First-principles data

The (110) facet of AlTaO4 (aluminium tantalate) (space group I4_1md) was studied in r2SCAN meta-GGA, where its surface energy equals 1.33 J m⁻².
Within r2SCAN+rVV10, the (100) facet of NbOI3 (niobium oxide triiodide) (space group C2) is found to have a surface energy of 0.17 J m⁻².
Within r2SCAN meta-GGA, the (11-23) surface of Ca2PtCuAs2 (space group P-6m2) is found to have a surface energy of 0.95 J m⁻².
Within r2SCAN meta-GGA, the (10-1) facet of Ag5In5Sn2(SO4)12 (space group P2/m) is found to have a surface energy of 0.36 J m⁻².
The (041) surface of AcInGe (space group Cmcm) was studied in r2SCAN meta-GGA, where its surface energy equals 0.44 J m⁻².
The (211) facet of tin germanide SnGe2 (space group I4_1/amd) was studied in r2SCAN meta-GGA, where its surface energy equals 0.90 J m⁻².
Within r2SCAN meta-GGA, the (11-1) facet of silver aluminum telluride Ag2AlTe3 (space group Cc) is found to have a surface energy of 0.30 J m⁻².
Within r2SCAN meta-GGA, the (10-14) facet of LaBiMgTiO6 (space group R3) is found to have a surface energy of 1.15 J m⁻².
The (10-11) surface of SrY4Si3O13 (space group P63) was studied in r2SCAN meta-GGA, where its surface energy equals 1.42 J m⁻².
The (110) facet of titanium tin tungsten oxide Ti15Sn4WO40 (space group P1) was studied in r2SCAN meta-GGA (remark: may be polar), where its surface energy equals 1.03 J m⁻².
The (10-11) facet of Na3As (sodium arsenide) (space group P6_3/mmc) was studied in r2SCAN+rVV10, where its surface energy equals 0.48 J m⁻².
The (011) facet of potassium copper platinum sulfide KCuPtS3 (space group Cmcm) was studied in r2SCAN meta-GGA, where its surface energy equals 0.29 J m⁻².
Within r2SCAN meta-GGA, the (11-20) facet of Ba3Ca4H12Cl2 (space group P-6) is found to have a surface energy of 0.47 J m⁻².
The (11-1) surface of KNbSe2 (space group Cm) was studied in r2SCAN+rVV10, where its surface energy equals 0.52 J m⁻².
Within r2SCAN meta-GGA, the (112) facet of ScNi2B2C (scandium nickel borocarbide) (space group I4/mmm) (spin-paired calculation) is found to have a surface energy of 1.80 J m⁻².
Within r2SCAN meta-GGA, the (0001) facet of zirconium mercury carbide Zr4Hg4C3 (space group P-3m1) is found to have a surface energy of 0.47 J m⁻².